Relaxed structures from a DFT study of interstitial H near the interface of SiO2 on Si(110)

They can include metastable forms and reference structures, such as a clean host or a free molecule. Learned potentials proposed many of the starting structures, and made any amorphous part.

A periodic cell (H7O73Si152, charge -1), relaxed in r2SCAN:
232
Lattice="10.8886 0 0 0 11.5491 0 -0.1241 0.8352 31.0585" pbc="T T T"
Si 1.518 4.095 0.511
Si 1.51 0.328 0.606
Si 7.924 2.171 0.63
Si 7.953 6.101 0.644
Si 2.849 6.048 0.695
Si 1.429 7.909 0.669
Si 2.722 9.875 0.708
Si 6.623 0.224 0.839
Si 2.911 2.211 0.771
Si 8.067 9.945 0.789
Si 6.67 4.146 0.85
Si 6.679 8.054 0.857
Si 9.494 2.205 2.44
Si 0.021 4.12 2.42
Si 0.009 0.304 2.485
Si 9.511 6.047 2.454
Si 10.877 7.966 2.552
Si 9.533 9.915 2.613
Si 4.058 6.05 2.711
Si 3.984 9.893 2.7
Si 5.34 0.258 2.77
Si 4.048 2.217 2.797
Si 5.396 4.131 2.786
Si 5.375 8.004 2.779
Si 1.28 0.287 4.507
Si 8.174 2.2 4.458
Si 1.273 4.131 4.468
Si 8.179 6.047 4.463
Si 1.285 7.97 4.536
Si 6.806 0.275 4.584
Si 2.625 2.212 4.621
Si 6.824 4.126 4.606
Si 2.642 6.048 4.568
Si 6.817 7.975 4.604
Si 2.624 9.903 4.586
Si 8.172 9.904 4.555
Si 9.483 2.198 6.43
Si 10.836 4.128 6.425
Si 9.481 6.053 6.437
Si 5.41 0.278 6.485
Si 10.841 0.278 6.46
Si 4.04 2.205 6.501
Si 5.418 4.124 6.498
Si 4.042 6.045 6.472
Si 5.41 7.972 6.497
Si 10.841 7.971 6.478
Si 4.039 9.9 6.479
Si 9.49 9.9 6.495
Si 1.324 0.273 8.388
Si 6.753 0.273 8.413
Si 2.684 2.201 8.417
Si 8.117 2.198 8.368
Si 1.317 4.123 8.359
Si 6.756 4.123 8.424
Si 2.688 6.045 8.399
Si 8.113 6.051 8.369
Si 1.327 7.97 8.399
Si 6.749 7.973 8.431
Si 2.689 9.897 8.415
Si 8.114 9.897 8.408
Si 4.032 2.196 10.345
Si 9.48 2.193 10.296
Si 5.397 4.12 10.348
Si 10.837 4.124 10.283
Si 4.036 6.046 10.334
Si 9.477 6.051 10.292
Si -0.038 7.969 10.326
Si 9.486 9.891 10.323
Si 5.395 11.819 10.336
Si 10.844 11.818 10.315
Si 5.398 7.973 10.363
Si 4.032 9.894 10.357
Si 8.121 2.189 12.229
Si 1.299 4.125 12.215
Si 8.123 6.049 12.225
Si 6.765 11.805 12.246
Si 2.65 2.192 12.252
Si 6.763 4.119 12.265
Si 2.67 6.046 12.251
Si 1.305 7.97 12.272
Si 6.761 7.979 12.29
Si 2.668 9.894 12.288
Si 8.138 9.891 12.254
Si 1.297 11.811 12.259
Si 4.038 2.174 14.146
Si 9.484 2.185 14.149
Si -0.056 4.115 14.138
Si 5.382 4.102 14.178
Si 4.054 6.059 14.159
Si 9.469 6.051 14.151
Si -0.046 7.966 14.213
Si 5.387 7.987 14.221
Si 4.006 9.896 14.241
Si 9.472 9.884 14.199
Si -0.048 11.812 14.2
Si 5.387 11.813 14.153
Si 1.437 4.097 15.957
Si 8.024 6.032 16.01
Si 2.756 2.161 16.1
Si 8.162 2.186 16.087
Si 6.733 4.08 16.099
Si 2.701 6.052 16.067
Si 8.038 9.898 16.077
Si 1.303 11.846 16.144
Si 6.734 11.841 16.07
Si 1.281 7.955 16.176
Si 6.666 7.976 16.205
Si 2.647 9.891 16.204
Si 0.132 4.167 17.84
Si 9.463 5.917 17.819
Si 9.593 2.317 17.995
Si 3.994 5.969 18.034
Si 10.631 7.94 17.991
Si 9.386 9.954 17.977
Si 5.417 11.789 18.023
Si 4.094 2.181 18.062
Si 5.444 4.107 18.093
Si 10.815 11.806 18.084
Si 5.259 7.926 18.185
Si 3.961 9.956 18.201
H 3.165 2.164 19.229
O 8.627 2.788 19.245
O 8.605 5.522 19.171
O 0.975 4.286 19.254
O 6.441 11.723 19.3
O 6.399 4.143 19.433
O 3.019 5.941 19.351
O 8.523 10.092 19.374
O 0.829 11.56 19.438
O 6.124 7.681 19.577
O 3.086 10.238 19.578
Si 7.973 4.168 19.823
Si 1.833 5.269 20.229
Si 0.185 7.846 20.28
Si 7.426 10.882 20.273
Si 1.71 10.577 20.392
O 1 9.169 20.721
O 0.907 6.479 20.772
H 9.742 7.897 20.907
Si 6.154 8.191 21.113
O 6.623 9.739 21.086
O 8.078 11.933 21.289
O 8.285 4.224 21.374
O 2.39 4.447 21.463
O 4.677 8.164 21.788
O 1.858 11.276 21.818
O 7.106 7.253 22.028
O 2.87 1.992 22.226
O 4.837 3.692 22.179
Si 3.295 3.538 22.45
O 6.619 2.152 22.701
Si 7.652 0.953 22.771
Si 8.895 4.516 22.853
O 9.242 6.127 22.919
Si 2.023 0.861 22.967
H 6.195 5.178 23.045
O 10.263 3.673 23.098
Si 6.183 3.703 23.288
Si 8.137 7.258 23.297
Si 4.484 8.305 23.393
O 9.022 1.303 23.534
O 8.443 8.868 23.467
O 7.006 11.214 23.519
O 0.672 1.476 23.57
O 3.224 9.229 23.756
Si 10.226 2.276 23.945
O 7.831 3.938 23.894
O 2.909 3.906 24
O 4.133 6.845 24.008
O 5.848 8.935 24.019
Si 7.248 9.767 24.152
O 2.761 11.721 24.244
H 0.436 9.167 24.472
O 0.832 10.017 24.669
O 5.406 3.412 24.751
Si 2.433 10.223 24.758
O 7.795 6.856 24.857
Si 3.932 3.765 25.255
O 10.119 2.591 25.545
Si 3.575 6.666 25.519
O 1.977 7.004 25.6
O 7.608 10 25.718
O 10.262 7.224 25.925
O 3.877 5.186 26.064
Si 8.792 6.52 26.089
O 9.111 4.95 26.225
H 6.524 0.713 26.276
O 3.372 2.625 26.268
O 2.923 10 26.295
O 4.355 7.771 26.402
Si 9.467 3.462 26.727
Si 0.792 7.06 26.693
Si 6.755 10.904 26.766
O 5.371 10.153 27.048
Si 4.089 9.211 27.082
O 8.139 2.816 27.418
O 8.107 7.093 27.442
O 1.419 1.301 27.552
O 0.871 5.763 27.633
Si 2.702 2.277 27.672
O 1.022 8.302 27.696
O 10.502 3.556 27.988
O 7.511 10.954 28.201
O 9.903 12.059 28.35
O 2.214 3.635 28.429
O 9.696 9.457 28.498
O 3.756 1.486 28.629
Si 0.823 4.453 28.553
O 3.82 8.854 28.648
O 7.406 4.972 28.744
Si 0.583 12.139 28.729
Si 7.469 3.371 28.776
Si 7.418 6.571 28.792
Si 0.368 9.196 28.846
O 5.943 2.865 28.886
O 5.899 7.128 28.904
O 1.135 10.623 28.927
Si 8.95 10.849 28.865
Si 4.743 7.98 29.649
Si 4.809 2.069 29.695
O 8.313 2.92 30.106
O 0.603 4.859 30.115
O 8.295 7.014 30.102
O 0.714 1.351 30.163
O 0.467 8.526 30.319
O 3.765 6.977 30.47
O 8.845 10.917 30.479
O 5.519 0.899 30.562
H 3.546 10.708 30.63
O 4.007 3.044 30.714
O 5.49 9.001 30.659
H 5.579 5.038 30.786

A periodic cell (H7O73Si152, charge +1), relaxed in r2SCAN:
232
Lattice="10.8886 0 0 0 11.5491 0 -0.1241 0.8352 31.0585" pbc="T T T"
Si 1.52 4.079 0.533
Si 1.511 0.323 0.592
Si 7.931 2.157 0.612
Si 7.965 6.085 0.622
Si 1.441 7.897 0.628
Si 2.866 6.033 0.657
Si 2.731 9.866 0.678
Si 6.621 0.215 0.822
Si 2.926 2.198 0.767
Si 6.676 4.137 0.832
Si 6.686 8.042 0.839
Si 8.071 9.934 0.786
Si 9.504 2.2 2.42
Si 0.033 4.11 2.429
Si 9.521 6.043 2.436
Si 0.022 0.294 2.474
Si 0.003 7.954 2.52
Si 9.543 9.91 2.601
Si 4.067 6.043 2.681
Si 3.989 9.884 2.674
Si 5.35 0.241 2.757
Si 4.061 2.208 2.789
Si 5.409 4.117 2.769
Si 5.386 7.99 2.762
Si 8.188 2.189 4.434
Si 8.195 6.039 4.442
Si 1.294 0.282 4.489
Si 1.288 4.128 4.464
Si 2.659 6.038 4.544
Si 1.296 7.965 4.508
Si 8.188 9.892 4.54
Si 6.819 0.269 4.567
Si 2.641 2.199 4.611
Si 6.837 4.125 4.588
Si 6.827 7.972 4.588
Si 2.641 9.889 4.567
Si 10.859 0.266 6.441
Si 9.497 2.197 6.405
Si 10.854 4.119 6.416
Si 9.496 6.052 6.416
Si 5.428 0.268 6.471
Si 4.057 2.203 6.487
Si 5.437 4.117 6.48
Si 4.056 6.045 6.451
Si 5.429 7.963 6.483
Si 10.861 7.961 6.456
Si 4.053 9.898 6.461
Si 9.506 9.897 6.478
Si 8.14 2.189 8.343
Si 1.334 4.125 8.348
Si 8.137 6.043 8.35
Si 1.34 0.275 8.369
Si 6.772 0.273 8.396
Si 2.704 2.194 8.402
Si 6.776 4.124 8.404
Si 2.707 6.039 8.377
Si 1.342 7.972 8.38
Si 6.768 7.973 8.415
Si 2.708 9.89 8.397
Si 8.137 9.888 8.393
Si 4.053 2.198 10.328
Si 9.5 2.196 10.27
Si -0.026 4.119 10.275
Si 5.42 4.116 10.327
Si 4.056 6.049 10.31
Si 9.498 6.054 10.275
Si -0.015 7.965 10.312
Si 5.421 7.967 10.347
Si 4.052 9.897 10.338
Si 9.505 9.894 10.308
Si -0.02 11.812 10.298
Si 5.418 11.814 10.321
Si 2.681 2.19 12.238
Si 8.141 2.188 12.196
Si 1.327 4.13 12.206
Si 6.783 4.125 12.242
Si 2.699 6.045 12.228
Si 8.144 6.048 12.202
Si 8.157 9.889 12.236
Si 1.326 11.814 12.238
Si 6.783 11.811 12.234
Si 1.331 7.975 12.257
Si 6.78 7.983 12.277
Si 2.698 9.891 12.273
Si 4.064 2.181 14.136
Si 9.515 2.191 14.101
Si -0.028 4.117 14.129
Si 4.08 6.065 14.135
Si 9.495 6.058 14.123
Si 5.411 4.106 14.161
Si -0.021 7.968 14.195
Si 5.417 7.987 14.214
Si 4.032 9.901 14.229
Si 9.496 9.889 14.173
Si -0.023 11.81 14.17
Si 5.417 11.814 14.152
Si 8.206 2.195 16.033
Si 1.452 4.104 15.962
Si 8.07 6.045 15.988
Si 2.714 6.059 16.03
Si 2.767 2.158 16.08
Si 6.777 4.092 16.072
Si 8.078 9.898 16.055
Si 1.316 11.845 16.115
Si 6.78 11.851 16.061
Si 1.297 7.963 16.164
Si 6.702 7.985 16.198
Si 2.667 9.893 16.183
Si 9.498 5.938 17.812
Si 9.625 2.325 17.939
Si 0.169 4.186 17.868
Si 4.114 2.177 18.027
Si 5.449 4.108 18.037
Si 4.021 5.984 17.975
Si 10.683 7.954 18.015
Si 9.413 9.95 17.962
Si 5.453 11.791 18.006
Si -0.057 11.814 18.055
Si 5.282 7.933 18.168
Si 3.985 9.97 18.172
O 8.568 2.763 19.127
O 8.572 5.518 19.115
H 3.203 2.172 19.21
O 0.996 4.331 19.298
O 3.067 5.962 19.309
O 8.515 10.056 19.341
O 6.434 11.702 19.32
O 6.362 4.138 19.415
O 0.857 11.602 19.404
O 6.085 7.655 19.593
O 3.123 10.282 19.551
Si 7.952 4.145 19.723
Si 1.895 5.328 20.22
Si 0.272 7.918 20.312
Si 7.426 10.83 20.253
Si 1.763 10.659 20.37
O 1.015 6.553 20.799
O 1.054 9.263 20.763
H 9.827 7.947 20.936
Si 6.098 8.172 21.125
O 6.639 9.698 21.094
O 8.334 4.136 21.263
O 8.105 11.869 21.278
O 2.518 4.508 21.445
O 1.955 11.466 21.741
O 4.614 8.203 21.785
O 6.982 7.198 22.087
O 3.123 2.097 22.348
O 4.98 3.979 22.33
Si 3.387 3.685 22.507
Si 8.758 4.611 22.731
Si 7.73 0.832 22.77
O 6.652 2.026 22.754
O 9.204 6.176 22.799
Si 2.109 0.987 22.944
O 9.99 3.727 23.254
Si 8.104 7.275 23.275
O 0.747 1.709 23.436
Si 6.111 3.417 23.363
Si 4.434 8.334 23.394
O 8.409 8.871 23.437
O 9.08 1.263 23.509
O 7.387 4.391 23.584
O 7.031 11.177 23.559
O 3.183 9.267 23.757
Si 10.234 2.288 23.962
O 2.977 4.052 24.036
O 4.121 6.859 24.005
O 5.808 8.941 24.02
Si 7.222 9.722 24.188
O 2.72 11.778 24.241
O 0.785 10.114 24.616
H 0.343 9.266 24.681
O 5.372 3.261 24.804
O 7.826 6.855 24.835
Si 2.388 10.273 24.751
Si 3.927 3.79 25.332
Si 3.627 6.679 25.543
O 10.08 2.479 25.571
O 2.024 6.918 25.67
H 0.973 4.306 25.777
O 7.583 9.931 25.75
O 10.298 7.136 25.906
O 9.046 4.871 26.107
O 4.05 5.219 26.095
Si 8.814 6.469 26.063
H 6.655 0.716 26.267
O 3.319 2.661 26.298
O 2.875 10.024 26.281
O 4.384 7.84 26.368
Si 9.475 3.438 26.724
Si 0.808 7.03 26.724
Si 6.764 10.899 26.777
O 5.311 10.269 26.999
Si 4.072 9.268 27.061
O 8.137 2.799 27.404
O 8.146 7.036 27.421
O 1.371 1.33 27.56
O 1.012 8.365 27.609
Si 2.652 2.301 27.708
O 0.84 5.863 27.823
O 10.467 3.6 28
O 7.484 10.898 28.228
O 9.87 12.048 28.345
O 2.185 3.66 28.469
O 9.69 9.442 28.496
O 3.716 1.496 28.638
Si 0.789 4.469 28.606
O 3.835 8.878 28.623
O 7.382 4.953 28.728
Si 0.548 12.142 28.732
Si 7.457 3.353 28.759
Si 7.422 6.551 28.769
Si 0.372 9.198 28.813
O 5.934 2.836 28.852
O 5.912 7.14 28.857
O 1.12 10.635 28.92
Si 8.938 10.826 28.871
Si 4.753 7.982 29.614
Si 4.801 2.061 29.685
O 8.305 2.905 30.087
O 8.296 6.997 30.08
O 0.683 1.35 30.167
O 0.543 4.791 30.182
O 0.506 8.495 30.268
O 3.769 6.973 30.423
O 5.514 0.889 30.549
O 8.857 10.905 30.485
O 5.499 8.985 30.642
H 3.558 10.714 30.603
O 4.024 3.047 30.713
H 5.585 5.028 30.767

A periodic cell (H7O73Si152, net moment 1 μB), relaxed in r2SCAN:
232
Lattice="10.8886 0 0 0 11.5491 0 -0.1241 0.8352 31.0585" pbc="T T T"
Si 1.422 7.852 0.54
Si 1.544 0.258 0.575
Si 7.953 2.114 0.609
Si 1.502 3.998 0.582
Si 7.965 6.053 0.611
Si 2.828 5.97 0.659
Si 2.751 9.798 0.661
Si 6.628 0.177 0.803
Si 2.952 2.144 0.772
Si 6.689 4.096 0.82
Si 6.668 8.003 0.817
Si 8.078 9.89 0.756
Si 9.509 2.154 2.427
Si 9.522 6.01 2.428
Si 0.033 0.247 2.454
Si 0.028 4.067 2.465
Si 0.011 7.918 2.472
Si 9.538 9.869 2.586
Si 5.365 0.19 2.747
Si 4.05 6.003 2.676
Si 3.994 9.837 2.664
Si 4.08 2.161 2.791
Si 5.413 4.081 2.754
Si 5.387 7.942 2.753
Si 8.186 2.151 4.432
Si 8.199 6.007 4.436
Si 1.296 0.245 4.476
Si 1.292 4.093 4.482
Si 2.659 6.006 4.547
Si 1.293 7.932 4.479
Si 8.194 9.854 4.532
Si 6.822 0.229 4.564
Si 2.647 2.162 4.605
Si 6.838 4.094 4.578
Si 6.828 7.936 4.581
Si 2.643 9.853 4.555
Si 10.861 0.239 6.431
Si 9.497 2.167 6.403
Si 10.854 4.09 6.424
Si 9.499 6.024 6.411
Si -0.024 7.933 6.437
Si 5.429 0.239 6.464
Si 4.06 2.173 6.483
Si 5.437 4.09 6.471
Si 4.058 6.017 6.451
Si 5.43 7.937 6.477
Si 4.053 9.868 6.452
Si 9.509 9.866 6.472
Si 8.139 2.169 8.34
Si 8.137 6.024 8.343
Si 6.773 0.249 8.391
Si 1.341 0.252 8.361
Si 2.705 2.173 8.398
Si 1.336 4.101 8.352
Si 6.776 4.101 8.397
Si 2.708 6.019 8.377
Si 1.343 7.949 8.367
Si 6.77 7.951 8.409
Si 2.708 9.87 8.389
Si 8.139 9.868 8.387
Si 4.054 2.182 10.323
Si 9.5 2.18 10.267
Si -0.028 4.106 10.274
Si 5.419 4.104 10.32
Si 4.057 6.034 10.309
Si 9.499 6.038 10.267
Si -0.015 7.952 10.301
Si 5.421 7.955 10.341
Si 4.053 9.881 10.331
Si 9.507 9.878 10.302
Si -0.021 11.8 10.29
Si 5.418 11.8 10.315
Si 2.68 2.183 12.231
Si 8.14 2.181 12.193
Si 1.328 4.121 12.204
Si 6.784 4.116 12.236
Si 2.698 6.039 12.226
Si 8.144 6.043 12.194
Si 1.332 7.966 12.249
Si 8.158 9.882 12.231
Si 1.325 11.805 12.23
Si 6.785 11.801 12.227
Si 6.781 7.975 12.271
Si 2.697 9.886 12.265
Si 4.065 2.178 14.128
Si 9.516 2.189 14.098
Si -0.028 4.118 14.125
Si 4.078 6.064 14.135
Si 9.497 6.058 14.113
Si 5.416 11.813 14.142
Si 5.409 4.106 14.153
Si -0.019 7.97 14.189
Si 5.414 7.988 14.207
Si 4.031 9.9 14.221
Si 9.495 9.886 14.171
Si -0.025 11.809 14.162
Si 8.204 2.199 16.029
Si 1.454 4.108 15.957
Si 2.714 6.066 16.033
Si 8.068 6.055 15.973
Si 2.766 2.164 16.071
Si 6.779 4.097 16.061
Si 8.075 9.902 16.054
Si 1.315 11.851 16.107
Si 6.779 11.853 16.05
Si 1.298 7.971 16.162
Si 6.696 7.989 16.193
Si 2.669 9.903 16.179
Si 9.498 5.953 17.793
Si 9.621 2.338 17.937
Si 0.164 4.198 17.855
Si 4.116 2.188 18.017
Si 5.45 4.119 18.025
Si 4.022 5.991 17.98
Si 10.684 7.966 18.016
Si 9.411 9.961 17.963
Si -0.061 11.826 18.045
Si 5.465 11.811 18.002
Si 5.274 7.949 18.168
Si 3.991 9.992 18.171
O 8.579 2.787 19.132
O 8.558 5.541 19.085
H 3.206 2.186 19.2
O 0.986 4.343 19.286
O 3.075 5.945 19.318
O 8.523 10.084 19.346
O 6.465 11.751 19.303
O 6.362 4.145 19.402
O 0.854 11.612 19.391
O 3.13 10.32 19.544
O 6.083 7.696 19.59
Si 7.951 4.171 19.716
Si 1.891 5.323 20.222
Si 0.282 7.928 20.315
Si 7.438 10.872 20.254
Si 1.765 10.681 20.367
O 1.072 9.274 20.745
O 1.021 6.559 20.792
H 9.838 7.964 20.939
Si 6.076 8.228 21.122
O 6.618 9.754 21.076
O 8.331 4.198 21.251
O 8.126 11.9 21.285
O 2.487 4.479 21.442
O 1.939 11.499 21.729
O 4.585 8.265 21.756
O 6.955 7.26 22.084
O 4.957 4.01 22.318
O 3.14 2.094 22.399
Si 3.371 3.692 22.525
O 6.648 2.074 22.697
Si 8.743 4.677 22.727
Si 7.74 0.893 22.769
O 9.167 6.245 22.798
Si 2.09 0.996 22.959
O 9.996 3.806 23.221
Si 6.099 3.448 23.34
Si 8.067 7.341 23.287
O 0.734 1.764 23.398
Si 4.407 8.387 23.373
O 8.364 8.939 23.44
O 9.069 1.364 23.52
O 7.37 4.425 23.565
O 7.046 11.259 23.583
O 3.129 9.282 23.731
Si 10.244 2.378 23.948
O 2.963 4.09 24.043
O 4.189 6.902 23.984
O 5.759 9.061 23.975
Si 7.186 9.791 24.198
O 2.629 11.75 24.256
O 5.358 3.257 24.776
O 7.75 6.912 24.825
O 0.757 10.022 24.769
Si 2.353 10.236 24.796
Si 3.935 3.833 25.326
H 0.377 9.288 25.266
O 10.155 2.611 25.55
Si 3.701 6.735 25.536
O 2.148 7.054 25.687
O 7.505 9.969 25.772
O 10.214 7.205 25.932
H 0.682 5.318 26.025
Si 8.764 6.529 26.049
O 8.916 4.911 26.08
O 4.12 5.257 26.07
H 6.542 0.721 26.331
O 3.292 2.732 26.302
O 4.542 7.865 26.342
O 2.958 10.023 26.285
Si 0.808 6.719 26.63
Si 9.487 3.536 26.701
Si 6.723 10.913 26.847
Si 4.099 9.224 27.094
O 5.318 10.251 27.216
O 8.208 2.792 27.407
O 8.044 7.051 27.408
O 0.946 8.278 27.43
O 1.399 1.326 27.544
Si 2.65 2.331 27.714
O 10.494 3.758 27.947
O 0.984 6.036 28.18
O 7.526 10.951 28.251
O 9.919 12.021 28.347
O 2.172 3.657 28.51
O 9.692 9.41 28.467
O 3.744 1.521 28.612
O 3.778 8.744 28.624
Si 0.81 4.538 28.68
Si 0.397 9.091 28.656
Si 0.608 12.061 28.686
Si 7.519 3.322 28.762
O 7.454 4.92 28.771
Si 7.41 6.52 28.769
O 1.156 10.546 28.793
O 5.987 2.817 28.864
O 5.876 7.027 28.901
Si 8.986 10.798 28.863
Si 4.717 7.887 29.62
Si 4.827 2.055 29.67
O 0.758 1.241 30.14
O 8.349 2.851 30.098
O 8.284 7.001 30.076
O 0.537 8.459 30.172
O 0.481 4.619 30.286
O 5.513 0.866 30.538
O 3.766 6.876 30.464
O 8.898 10.862 30.487
O 5.467 8.916 30.633
H 3.582 10.682 30.59
O 4.047 3.028 30.716
H 5.598 4.974 30.758

A periodic cell (H7O73Si152, charge +1), relaxed in r2SCAN:
232
Lattice="10.8886 0 0 0 11.5491 0 -0.1241 0.8352 31.0585" pbc="T T T"
Si 1.536 4.112 0.526
Si 1.49 0.318 0.629
Si 7.92 2.155 0.632
Si 7.959 6.073 0.643
Si 2.865 6.063 0.704
Si 1.428 7.904 0.726
Si 2.718 9.872 0.724
Si 6.629 0.198 0.834
Si 2.903 2.196 0.753
Si 8.077 9.922 0.83
Si 6.663 4.128 0.85
Si 6.703 8.032 0.886
Si 9.498 2.201 2.434
Si 0.03 4.112 2.421
Si 9.519 6.033 2.45
Si 0.008 0.301 2.504
Si 10.871 7.957 2.583
Si 9.544 9.912 2.639
Si 4.077 6.043 2.709
Si 3.994 9.885 2.704
Si 5.344 0.251 2.76
Si 4.046 2.207 2.778
Si 5.397 4.117 2.786
Si 5.383 7.995 2.788
Si 1.293 0.282 4.511
Si 8.181 2.195 4.452
Si 1.285 4.123 4.466
Si 8.184 6.037 4.457
Si 1.297 7.961 4.548
Si 6.812 0.272 4.576
Si 2.635 2.204 4.612
Si 6.832 4.118 4.6
Si 2.65 6.04 4.561
Si 6.829 7.969 4.607
Si 2.632 9.896 4.586
Si 8.174 9.901 4.565
Si 9.495 2.193 6.418
Si 10.845 4.123 6.418
Si 9.493 6.046 6.426
Si 5.418 0.275 6.478
Si 10.85 0.273 6.456
Si 4.053 2.201 6.489
Si 5.427 4.12 6.489
Si 4.054 6.039 6.462
Si 5.419 7.966 6.493
Si 10.848 7.966 6.48
Si 4.053 9.896 6.472
Si 9.502 9.896 6.495
Si 8.128 2.196 8.349
Si 1.331 4.121 8.347
Si 1.34 0.271 8.375
Si 6.767 0.271 8.401
Si 2.694 2.199 8.402
Si 6.771 4.12 8.408
Si 2.697 6.043 8.385
Si 8.125 6.048 8.356
Si 1.34 7.967 8.392
Si 6.765 7.97 8.419
Si 2.7 9.894 8.404
Si 8.124 9.894 8.402
Si 4.048 2.196 10.324
Si 9.497 2.193 10.269
Si -0.037 4.124 10.268
Si 5.409 4.121 10.326
Si 4.052 6.046 10.313
Si 9.495 6.05 10.273
Si -0.025 7.97 10.316
Si 5.41 7.971 10.345
Si 4.05 9.893 10.338
Si 9.502 9.891 10.31
Si -0.032 11.817 10.296
Si 5.407 11.819 10.321
Si 2.668 2.194 12.228
Si 8.132 2.191 12.193
Si 1.32 4.128 12.196
Si 6.78 4.123 12.233
Si 2.686 6.049 12.228
Si 8.137 6.051 12.2
Si 8.148 9.892 12.235
Si 1.32 11.811 12.23
Si 6.78 11.807 12.228
Si 1.325 7.973 12.256
Si 6.778 7.98 12.267
Si 2.687 9.896 12.266
Si 4.061 2.18 14.118
Si 9.511 2.188 14.094
Si -0.039 4.121 14.115
Si 5.4 4.11 14.142
Si 4.071 6.065 14.133
Si 9.49 6.057 14.119
Si 5.407 11.817 14.14
Si -0.032 7.973 14.191
Si 5.404 7.991 14.195
Si 4.028 9.9 14.215
Si 9.487 9.887 14.173
Si -0.033 11.81 14.159
Si 1.448 4.104 15.941
Si 8.194 2.193 16.021
Si 6.77 4.087 16.047
Si 8.054 6.047 15.981
Si 2.704 6.064 16.033
Si 2.76 2.164 16.056
Si 8.064 9.902 16.058
Si 1.324 11.846 16.093
Si 6.768 11.85 16.053
Si 1.291 7.966 16.157
Si 6.691 7.984 16.174
Si 2.665 9.894 16.172
Si 0.148 4.186 17.827
Si 9.478 5.932 17.8
Si 9.619 2.32 17.916
Si 4.099 2.179 18.004
Si 5.439 4.101 17.997
Si 4.018 5.976 17.973
Si 10.659 7.955 17.998
Si 9.416 9.972 17.953
Si -0.045 11.822 18.02
Si 5.445 11.802 17.997
Si 5.278 7.933 18.135
Si 3.989 9.969 18.157
O 8.588 2.747 19.142
O 8.585 5.503 19.134
H 3.197 2.188 19.197
O 0.971 4.329 19.269
O 3.095 5.915 19.341
O 6.422 11.733 19.329
O 6.352 4.119 19.382
O 8.572 10.157 19.371
O 0.85 11.598 19.395
O 6.132 7.678 19.552
O 3.126 10.265 19.554
Si 7.937 4.126 19.694
Si 1.874 5.306 20.191
Si 7.44 10.893 20.248
Si 0.262 7.897 20.277
Si 1.748 10.631 20.332
O 1.019 6.543 20.791
O 1.044 9.241 20.754
H 9.83 7.923 20.938
Si 6.183 8.194 21.068
O 6.694 9.723 21.089
O 8.231 4.113 21.264
O 8.046 11.938 21.333
O 2.432 4.446 21.438
O 1.921 11.416 21.74
O 4.718 8.201 21.791
O 7.081 7.232 22.036
O 3.051 2.052 22.445
O 4.887 3.95 22.361
Si 3.293 3.653 22.512
Si 8.676 4.596 22.71
Si 7.634 0.82 22.832
O 9.222 6.13 22.8
Si 1.969 0.955 22.915
O 6.54 1.998 22.89
Si 8.171 7.281 23.245
O 0.587 1.671 23.334
O 9.879 3.69 23.256
Si 6.027 3.436 23.403
Si 4.594 8.347 23.385
O 8.538 8.868 23.448
O 7.304 4.414 23.583
O 6.967 11.101 23.56
O 8.947 1.231 23.664
O 3.519 9.46 23.795
Si 10.132 2.274 23.975
O 2.858 4.065 24.036
O 4.064 6.916 23.991
O 5.99 8.766 24.081
Si 7.327 9.683 24.201
O 2.384 11.742 24.303
O 1.131 9.291 24.509
H 0.235 9.557 24.738
O 7.85 6.854 24.804
Si 2.49 10.22 24.757
O 5.282 3.365 24.857
H 1.582 7.893 24.941
Si 3.797 3.798 25.333
Si 3.602 6.717 25.514
O 1.895 7.09 25.53
O 10.14 2.526 25.585
O 7.723 9.95 25.747
O 10.246 7.149 25.991
O 9.053 4.869 26.116
O 3.805 5.25 26.1
Si 8.753 6.453 26.08
H 6.735 0.707 26.277
O 3.197 2.658 26.282
O 2.868 10.057 26.323
O 4.273 7.839 26.408
Si 9.465 3.431 26.748
Si 0.729 7.014 26.802
O 5.366 10.228 26.831
Si 6.832 10.88 26.759
Si 4.094 9.31 27.089
O 8.142 2.784 27.419
O 8.06 7.026 27.411
O 1.356 1.257 27.582
O 1.056 5.667 27.552
Si 2.645 2.215 27.729
O 1.022 8.249 27.757
O 10.491 3.622 27.99
O 7.47 10.825 28.239
O 9.853 11.985 28.346
O 2.196 3.554 28.526
O 9.687 9.389 28.501
O 3.763 1.42 28.585
Si 0.85 4.434 28.598
O 3.902 8.976 28.647
O 7.334 4.938 28.685
O 5.923 2.802 28.834
Si 7.438 3.34 28.777
Si 7.368 6.535 28.789
Si 0.525 12.094 28.771
O 5.864 7.138 28.857
Si 0.346 9.16 28.919
O 1.108 10.585 28.933
Si 8.922 10.77 28.903
Si 4.806 2.009 29.683
Si 4.758 8.019 29.659
O 8.298 2.918 30.091
O 0.611 4.939 30.105
O 8.265 6.97 30.074
O 0.653 1.314 30.184
O 3.721 7.043 30.421
O 0.45 8.492 30.369
O 5.539 0.853 30.537
O 8.854 10.851 30.502
H 3.52 10.697 30.628
O 3.992 2.986 30.677
O 5.539 9.002 30.66
H 5.578 5.026 30.775
